When Mn1 Nb1 O6 V1 (Pca21) is calculated with r2SCAN+U, the hole mass (along c) is 2.6 m_e, the hole mass (along b) is 5.8 m_e and the hole mass (along a) is 14 m_e. We ran DFT (r2SCAN) on Ca2 Cu1 P2 (C2/m) and found that its interband ε2 (0.5 eV) is 0.43, its interband ε2 (0.75 eV) is 0.44, its interband ε2 (1 eV) is 1.6, its interband ε2 (1.25 eV) is 3.4, its interband ε2 (1.5 eV) is 6.5 and its interband ε2 (2 eV) is 6.6. When Ir5 Nb1 V4 (P4/mmm) is calculated with DFT (r2SCAN), the mean Bader charge (Nb) is 1.14 e, the mean Bader charge (V) is 1.23 e and the mean Bader charge (Ir) is -1.21 e. We ran DFT (r2SCAN) on Ag2 Ga1 In2 (C2/m) and found that its mean Bader basin volume (Ag) is 20.5 Å³, its mean Bader basin volume (In) is 23.6 Å³ and its mean Bader basin volume (Ga) is 18.3 Å³. When Mo1 Np1 O6 Sc1 (P42nm) is calculated with DFT (r2SCAN), the energy above hull is 99 meV/atom, the cohesive energy is 6.49 eV/atom, the density is 6.81 g/cm³ and the formation energy with spin-orbit coupling is -3.038 eV/atom. When Pd5Cu6Au (Cmmm) is calculated with DFT (r2SCAN), the volume is 13 Å³ per atom. We ran r2SCAN + SOC on C14H9BrO3S (P21) and found that its valence spin splitting is 0.00 meV and its conduction spin splitting is 0.00 meV. We ran r2SCAN+rVV10 on C28H32N2O4S4 (P-1) and found that its field gradient Vzz (N) is -12.2 ×10²¹ V/m², its field gradient's asymmetry (N) is 0.12, its quadrupole coupling size (N) is 6.03 MHz and its highest NQR line (N) is 4.70 MHz.